Li4B12H12Cl2 in R-3 was studied in r²SCAN+rVV10, where its calculated minimum direct band gap equals 5.37 eV.

Within r²SCANh, CaLa2TiO6 in P21/c is found to have a calculated minimum direct band gap of 4.74 eV, a ρ of 5.68 g/cc and a formation energy with respect to competing phases of 5 meV atom⁻¹.

Within DFT-PBE, Sr3GeO in Pnma is found to have a calculated minimum direct band gap of 0.41 eV.

Within DFT-HSE06, InTl2KF6 in P2_1/c is found to have a calculated minimum direct band gap of 5.45 eV.

Within DFT-HSE06, PtS2Br6 in P-1 is found to have a calculated minimum direct band gap of 2.73 eV.

Cd(OH)2·H2O in Pmn2_1 was studied in DFT-HSE06, where its calculated minimum direct band gap equals 4.18 eV.

MnNiLiO4 in Imma was studied in r²SCAN+U, where its calculated minimum direct band gap equals 1.27 eV.

CuAl4P3S2 in I-4m2 was studied in DFT-HSE06, where its calculated minimum direct band gap equals 2.12 eV.

Within r²SCAN+rVV10, Na4O3H2 in Pbam is found to have a calculated minimum direct band gap of 1.71 eV.

Within r²SCAN+U, CoFe2O4 in R3m is found to have a calculated minimum direct band gap of 1.63 eV.

Within DFT-r2SCAN, Rb2PdF6 in P63mc is found to have a calculated minimum direct band gap of 2.87 eV.

Within DFT-r2SCAN, gadolinium hydroxide (Gd(OH)3) in P6_3/m is found to have a calculated minimum direct band gap of 4.31 eV.

Within HSE06+D3, GeSbH4Cl3 in P1 is found to have a calculated minimum direct band gap of 3.12 eV and a ρ of 3.04 g/cc.

Within DFT-r2SCAN, K2P4O11 in P1 is found to have a calculated minimum direct band gap of 5.29 eV.

Cs2SiS3 in C2/m was studied in HSEsol, where its calculated minimum direct band gap equals 4.05 eV, its ρ equals 3.32 g/cc and its formation energy with respect to competing phases equals -43 meV atom⁻¹.

Within DFT-HSE06, Th2LaO4N in R3m is found to have a calculated minimum direct band gap of 4.17 eV.

SnMgFr2Te4 in Fddd was studied in DFT-HSE06, where its calculated minimum direct band gap equals 1.99 eV.

Within DFT-HSE06, TiCu3CsS4 in C222 is found to have a calculated minimum direct band gap of 2.47 eV.

LiYTeSe in C2/m was studied in DFT-HSE06, where its calculated minimum direct band gap equals 2.10 eV and its ρ equals 4.54 g/cc.

B3PO3 in Amm2 was studied in DFT-HSE06, where its calculated minimum direct band gap equals 4.08 eV.

Within r²SCAN+rVV10, WOI3 in P4_2/mnm is found to have a calculated minimum direct band gap of 0.61 eV.

CrCaO3 in Pnma was studied in DFT-HSE06, where its calculated minimum direct band gap equals 2.34 eV.

Within DFT-HSE06, In2HfBr6 in Fm-3m is found to have a calculated minimum direct band gap of 3.95 eV.

Cs2LaCuBr6 in Fm-3m was studied in DFT-HSE06, where its calculated minimum direct band gap equals 4.33 eV, its ρ equals 4.37 g/cc and its formation energy with respect to competing phases equals 54 meV atom⁻¹.

Within DFT-HSE06, wurtzite-derived zinc titanium nitride is found to have a calculated minimum direct band gap of 4.05 eV and a ρ of 4.89 g/cc.

Within DFT-HSE06, ordered ZrI0.5Br1.5 in P3m1 is found to have a calculated minimum direct band gap of 1.40 eV.

Within DFT-r2SCAN, tavorite lithium iron hydroxyphosphate is found to have a calculated minimum direct band gap of 2.01 eV.

potassium ferrite (KFeO2) in I-42d was studied in r²SCAN+U, where its calculated minimum direct band gap equals 3.54 eV.

HfAsO4Cl in P-1 was studied in DFT-HSE06, where its calculated minimum direct band gap equals 6.06 eV.

Th3Ni3Bi4 in I-43d was studied in DFT-HSE06, where its calculated minimum direct band gap equals 1.21 eV.

Within HSEsol, AlMg2LiSe4 in I-4 is found to have a calculated minimum direct band gap of 3.62 eV, a ρ of 3.42 g/cc and a formation energy with respect to competing phases of 23 meV atom⁻¹.

CsBiMgF6 in F-43m was studied in DFT-HSE06, where its calculated minimum direct band gap equals 6.97 eV, its ρ equals 4.94 g/cc and its formation energy with respect to competing phases equals 65 meV atom⁻¹.